First-principles data

Within r2SCAN+U, Cs3VBr2Cl3 (Cmcm) is found to have a density of 3.75 g/cm³ and an energy above competing phases of 46 meV/atom.